Computed values

Within HSE06, sinoite (disilicon dinitride oxide) is found to have a calculated minimum direct band gap of 6.578 eV.